Computed values

Q: What does r²SCAN+rVV10 give for one He atom in amorphous Si3N4 (at one cell's bottleneck, in a ring of 4 Si and 4 N atoms, centred 1.75 Å from the nearest atom of the undisturbed glass, closest contact He to N 1.98 Å) (remark: not checked against measurements; a learned potential made the glass)?
A: The barrier to permeation (highest point of the easiest path through the glass, relative to the free gas) is 2.18 eV, the barrier to diffusion (highest point of the easiest path through the glass, relative to the lowest site) is 2.11 eV and the zero-point correction to the barrier to permeation is 0.10 eV.

Task: estimate the PBE0-D3(BJ) on r²SCAN+rVV10 geometries result for one H2 molecule in sp²-bonded a-BN (closest guest–host pair H···N at 1.93 Å, in one cell's bottleneck, bounded by a ring of 7 B plus 7 N and centred 2 Å from the nearest atom of the glass without the guest) (remark: not checked against measurements; the glass is a bond-switching model; for the intact gas, which may also react with the glass).
Answer: barrier to permeation (highest point of the easiest path through the glass, relative to the free gas) 1.38 eV and barrier to diffusion (highest point of the easiest path through the glass, relative to the lowest site) 1.57 eV

Q: What does r²SCAN on r²SCAN+rVV10 geometries give for one Xe atom in F-doped silicon oxide (SiOF) with 7 at.% F (amorphous Si36F8O68 model) (closest guest–host pair Xe···O at 2.99 Å, in one cell's bottleneck, bounded by a ring of 11 Si plus 11 O and centred 2.09 Å from the nearest atom of the glass without the guest) (remark: not checked against measurements; the glass is a bond-switching model)?
A: The barrier to permeation (highest point of the easiest path through the glass, relative to the free gas) is 1.82 eV and the barrier to diffusion (highest point of the easiest path through the glass, relative to the lowest site) is 1.70 eV.

Task: estimate the PBE0-D3(BJ) on r²SCAN+rVV10 geometries result for one triplet O2 molecule in Si2N2O in the amorphous state (closest guest–host pair O···O at 2.14 Å, in one cell's bottleneck centred 1 Å from the nearest atom of the glass without the guest) (remark: not checked against measurements; a learned potential made the glass; the search can miss sites where the gas takes an electron or reacts; for the intact gas, which may also react with the glass; the gas reacts beyond the saddle; the gas is partly an ion, which semilocal DFT favours; another electronic state may be lower).
Answer: barrier to permeation (highest point of the easiest path through the glass, relative to the free gas) 5.61 eV and barrier to diffusion (highest point of the easiest path through the glass, relative to the lowest site) 5.50 eV

Task: estimate the r²SCAN on r²SCAN+rVV10 geometries result for one Kr atom in SiO2 in the amorphous state (closest guest–host pair Kr···O at 2.77 Å, in one cell's bottleneck, bounded by a ring of 7 Si plus 7 O and centred 2.11 Å from the nearest atom of the glass without the guest) (remark: not checked against measurements; a learned potential made the glass).
Answer: barrier to permeation (highest point of the easiest path through the glass, relative to the free gas) 1.75 eV and barrier to diffusion (highest point of the easiest path through the glass, relative to the lowest site) 1.74 eV

Q: What does PBE0-D3(BJ) on r²SCAN+rVV10 geometries give for one He atom in phosphosilicate glass (PSG) with P:Si = 1:8 (Si32P4O74 model) (remark: not checked against measurements; the glass is a bond-switching model)?
A: The barrier to permeation (highest point of the easiest path through the glass, relative to the free gas, median over 5 cells) is 0.18 eV and the barrier to diffusion (highest point of the easiest path through the glass, relative to the lowest site, median over 5 cells) is 0.23 eV.

Task: estimate the rev-vdW-DF2 on r²SCAN+rVV10 geometries result for one Kr atom in amorphous Si28B24N54C8H10 cell representing SiBCN with 8 at.% H (bottleneck of a single cell, ring of 4 Si + 3 B + 7 N, center 1.6 Å from nearest unperturbed host atom, min. contact Kr–B 2.17 Å) (remark: not checked against measurements; the glass is a bond-switching model).
Answer: barrier to permeation (highest point of the easiest path through the glass, relative to the free gas) 5.46 eV and barrier to diffusion (highest point of the easiest path through the glass, relative to the lowest site) 5.42 eV

Task: estimate the r²SCAN on r²SCAN+rVV10 geometries result for one H2O molecule in hydrogenated amorphous silicon carbide (SiC:H) with 42% H (modelled as Si40C44H60) (remark: not checked against measurements; the glass is a bond-switching model; in some cells a lower path may be missing, or what the saddle joins is unconfirmed, or the barrier is only a lower bound for its path).
Answer: barrier to permeation (highest point of the easiest path through the glass, relative to the free gas, median over 5 cells) 1.17 eV and barrier to diffusion (highest point of the easiest path through the glass, relative to the lowest site, median over 5 cells) 1.46 eV

Task: estimate the PBE0-D3(BJ) on r²SCAN+rVV10 geometries result for one Ar atom in TiO2 in the amorphous state (closest guest–host pair Ar···O at 2.40 Å, in one cell's bottleneck, bounded by a ring of 5 Ti plus 5 O and centred 1.36 Å from the nearest atom of the glass without the guest) (remark: not checked against measurements; a learned potential made the glass).
Answer: barrier to permeation (highest point of the easiest path through the glass, relative to the free gas) 3.93 eV and barrier to diffusion (highest point of the easiest path through the glass, relative to the lowest site) 2.77 eV

Task: estimate the r²SCAN+rVV10 result for one H2 molecule in organosilicate glass (SiCOH) with CH3/Si = 2/3 (Si27C18O45H54 model) (closest guest–host pair H···O at 2.29 Å, in one cell's bottleneck, bounded by a ring of 11 Si plus 11 O and centred 1.8 Å from the nearest atom of the glass without the guest) (remark: not checked against measurements; the glass is a bond-switching model; the top is approximate, as no saddle converged).
Answer: barrier to permeation (highest point of the easiest path through the glass, relative to the free gas) 0.28 eV, barrier to diffusion (highest point of the easiest path through the glass, relative to the lowest site) 0.38 eV and zero-point correction to the barrier to permeation 0.10 eV

Q: What does r²SCAN+rVV10 give for one He atom in amorphous Si40O40N18C10H14 cell representing SiOCN with 11 at.% H (at the bottleneck in one glass model, encircled by 11 Si, 2 C, 2 N and 7 O atoms, centred 2.25 Å from the closest atom of the undistorted host, tightest contact 2.28 Å from guest He to host H) (remark: not checked against measurements; the glass is a bond-switching model)?
A: The barrier to permeation (highest point of the easiest path through the glass, relative to the free gas) is 0.02 eV, the barrier to diffusion (highest point of the easiest path through the glass, relative to the lowest site) is 0.06 eV and the zero-point correction to the barrier to permeation is 0.03 eV.

Task: estimate the PBE0-D3(BJ) on r²SCAN+rVV10 geometries result for one Ne atom in Nb2O5 in the amorphous state (closest guest–host pair Ne···O at 2.56 Å, in one cell's bottleneck, bounded by a ring of 6 Nb plus 6 O and centred 2.04 Å from the nearest atom of the glass without the guest) (remark: not checked against measurements; a learned potential made the glass; bonds of the glass change).
Answer: barrier to permeation (highest point of the easiest path through the glass, relative to the free gas) 0.31 eV and barrier to diffusion (highest point of the easiest path through the glass, relative to the lowest site) 0.39 eV

Q: What does r²SCAN on r²SCAN+rVV10 geometries give for one triplet O2 molecule in non-crystalline SiO2 with 1 mol of OH per 6 mol of Si (simulation cell Si36O75H6) (closest guest–host pair O···H at 1.97 Å, in one cell's bottleneck centred 0.63 Å from the nearest atom of the glass without the guest) (remark: not checked against measurements; the glass is a bond-switching model; the search can miss sites where the gas takes an electron or reacts)?
A: The barrier to permeation (highest point of the easiest path through the glass, relative to the free gas) is 0.93 eV and the barrier to diffusion (highest point of the easiest path through the glass, relative to the lowest site) is 1.02 eV.

Task: estimate the r²SCAN on r²SCAN+rVV10 geometries result for one Ar atom in a-C:H (36 at.% H, C96H54) (bottleneck of one supercell, 21-atom C ring, centered 1.32 Å from the nearest atom of the pristine host, shortest guest–host distance 2.17 Å for Ar···H) (remark: not checked against measurements; the glass is a bond-switching model).
Answer: barrier to permeation (highest point of the easiest path through the glass, relative to the free gas) 1.97 eV and barrier to diffusion (highest point of the easiest path through the glass, relative to the lowest site) 2.06 eV

Q: What does r²SCAN on r²SCAN+rVV10 geometries give for one triplet O2 molecule in B/P co-doped amorphous silica (3 B and 2 P per 14 Si, Si28B6P4O75 supercell) (at one cell's bottleneck, in a ring of 5 Si, 1 B, 1 P and 7 O atoms, centred 2.21 Å from the nearest atom of the undisturbed glass, closest contact O to B 2.46 Å) (remark: not checked against measurements; the glass is a bond-switching model; the search can miss sites where the gas takes an electron or reacts)?
A: The barrier to permeation (highest point of the easiest path through the glass, relative to the free gas) is 0.61 eV and the barrier to diffusion (highest point of the easiest path through the glass, relative to the lowest site) is 0.69 eV.

Q: What does rev-vdW-DF2 on r²SCAN+rVV10 geometries give for one Xe atom in amorphous hydrogenated silicon nitride (SiN:H) with 20 atomic percent hydrogen (simulation cell Si44N62H26) (diffusion bottleneck in one simulation cell, ring of 9 Si + 9 N, center 1.68 Å from the nearest unperturbed host atom, closest contact d(Xe–H) = 2.42 Å) (remark: not checked against measurements; the glass is a bond-switching model)?
A: The barrier to permeation (highest point of the easiest path through the glass, relative to the free gas) is 3.33 eV and the barrier to diffusion (highest point of the easiest path through the glass, relative to the lowest site) is 3.81 eV.

Task: estimate the PBE0-D3(BJ) on r²SCAN+rVV10 geometries result for one H2 molecule in borosilicate glass with four B to 15 Si (modelled as Si30B8O72) (at one cell's bottleneck, in a ring of 7 Si and 7 O atoms, centred 2.06 Å from the nearest atom of the undisturbed glass, closest contact H to O 2.16 Å) (remark: not checked against measurements; the glass is a bond-switching model).
Answer: barrier to permeation (highest point of the easiest path through the glass, relative to the free gas) 0.34 eV and barrier to diffusion (highest point of the easiest path through the glass, relative to the lowest site) 0.49 eV

Q: What does r²SCAN+rVV10 give for one CO2 molecule in Si36N22C28H54 model of a-SiCN:H at 39 at% H (closest guest–host pair C···H at 2.12 Å, in one cell's bottleneck centred 1.96 Å from the nearest atom of the glass without the guest) (remark: not checked against measurements; the glass is a bond-switching model; for the intact gas, which may also react with the glass)?
A: The barrier to permeation (highest point of the easiest path through the glass, relative to the free gas) is 0.26 eV, the barrier to diffusion (highest point of the easiest path through the glass, relative to the lowest site) is 0.65 eV and the zero-point correction to the barrier to permeation is 0.03 eV.

Task: estimate the r²SCAN on r²SCAN+rVV10 geometries result for one Kr atom in amorphous HfO2 (at one cell's bottleneck, in a ring of 6 Hf and 6 O atoms, centred 0.78 Å from the nearest atom of the undisturbed glass, closest contact Kr to O 2.44 Å) (remark: not checked against measurements; a learned potential made the glass; bonds of the glass change; a lower path may be missing).
Answer: barrier to permeation (highest point of the easiest path through the glass, relative to the free gas) 6.72 eV and barrier to diffusion (highest point of the easiest path through the glass, relative to the lowest site) 4.06 eV

Q: What does r²SCAN on r²SCAN+rVV10 geometries give for one He atom in AlN in the amorphous state (bottleneck in one glass cell, ring composition 4 Al + 4 N, center-to-nearest-atom distance 1.82 Å in the unperturbed host, shortest contact r(He···Al) = 1.96 Å) (remark: not checked against measurements; a learned potential made the glass)?
A: The barrier to permeation (highest point of the easiest path through the glass, relative to the free gas) is 2.49 eV and the barrier to diffusion (highest point of the easiest path through the glass, relative to the lowest site) is 1.78 eV.

Task: estimate the PBE0-D3(BJ) on r²SCAN+rVV10 geometries result for one NO molecule in amorphous silicon oxycarbide with 9% C and no H (modelled as Si42C10O64) (remark: not checked against measurements; the glass is a bond-switching model; the search can miss sites where the gas takes an electron or reacts; in some cells what the saddle joins is unconfirmed, or the top is approximate, as no saddle converged, or the barrier is only a lower bound for its path).
Answer: barrier to permeation (highest point of the easiest path through the glass, relative to the free gas, median over 5 cells) 0.37 eV and barrier to diffusion (highest point of the easiest path through the glass, relative to the lowest site, median over 5 cells) 0.67 eV

Q: What does r²SCAN+rVV10 give for one N2 molecule in amorphous Al2O3 (remark: not checked against measurements; a learned potential made the glass; for the intact gas, which may also react with the glass; in some cells a lower path may be missing, or the gas is partly an ion, which semilocal DFT favours, or one of the path's saddles is unconfirmed, so the barrier may be too low, or the gas only turns or shifts at the saddle)?
A: The barrier to permeation (highest point of the easiest path through the glass, relative to the free gas, median over 5 cells) is 5.05 eV, the barrier to permeation with zero-point energy (highest point of the easiest path through the glass, relative to the free gas, median over 5 cells) is 5.13 eV, the barrier to diffusion (highest point of the easiest path through the glass, relative to the lowest site, median over 5 cells) is 4.32 eV and the barrier to diffusion with zero-point energy (highest point of the easiest path through the glass, relative to the lowest site, median over 5 cells) is 4.33 eV.

Q: What does r²SCAN on r²SCAN+rVV10 geometries give for one H2O molecule in InGaZnO4 in the amorphous state (remark: not checked against measurements; a learned potential made the glass; for the intact gas, which may also react with the glass; may be too low, as a cell with no path isn't counted; in some cells the gas reacts beyond the saddle)?
A: The barrier to permeation (highest point of the easiest path through the glass, relative to the free gas, median from one cell) is 2.83 eV and the barrier to diffusion (highest point of the easiest path through the glass, relative to the lowest site, median from one cell) is 2.99 eV.

Task: estimate the PBE0-D3(BJ) on r²SCAN+rVV10 geometries result for one Xe atom in OSG (SiCOH) with one methyl group per three Si atoms (modeled as Si30C10O55H30) (closest guest–host pair Xe···H at 2.86 Å, in one cell's bottleneck centred 1.46 Å from the nearest atom of the glass without the guest) (remark: not checked against measurements; the glass is a bond-switching model).
Answer: barrier to permeation (highest point of the easiest path through the glass, relative to the free gas) 0.98 eV and barrier to diffusion (highest point of the easiest path through the glass, relative to the lowest site) 1.37 eV